Crystal  Symmetry  Case  Functional  Remark  Result
BaZnGa₃  I-4m2, No. 119  -  PBEsol  -  bulk elastic modulus 55 GPa
SrN3Br  P21/m  -  PBEsol  -  total (electronic + ionic) dielectric constant 9.0
Hf₃TiCN₃  Pmmm, No. 47  -  r2SCAN  -  mean atomic volume 11.4 A^3/atom
ReNiPdSe₆  P312, No. 149  keeping the MnNiPdSe₆ lattice  rev-vdW-DF2  -  near-Fermi-level density of states (DOS, window half-width ≈ 0.2 eV) 0.779 states/eV per atom
YZn₂Al₂  I4/mmm, No. 139  -  r2SCAN  -  mean atomic volume 18.1 A^3/atom
Ba₄Mn₄Sn₃Ge  I4mm, No. 107  -  LDA  not the ground state  near-Fermi-level density of states (DOS, window half-width ≈ 0.4 eV) 1.024 states/eV per atom; spin polarization P close to the Fermi level -25.42 %; largest single-site spin moment (m_max) 3.309 μ_B
Fe₂Co  I4/mmm, No. 139  under 4 GPa  OFR2  -  net magnetization 2.34 μB per atom
Sr₂Ca₂Pb₂P₂BiSb  Cm, No. 8  -  r²SCAN+SOC  -  calculated direct gap Eg,dir 0.431 eV
ScTaN₂O  Ima2, No. 46  -  r²SCAN-L  -  calculated electronic band gap 1.13 eV
CuAlSn  F-43m  -  PBEsol  -  mean atomic volume 18.4 A^3/atom
wolframite-type gallium tantalate  -  ε_biax = +2.4% in the (001) plane  HSE06  -  min. optical phonon freq. at Γ (imag. as negative) 108.9 1/cm
InSnSb₂  R-3m, No. 166  -  OFR2  -  mean atomic volume 27.8 A^3/atom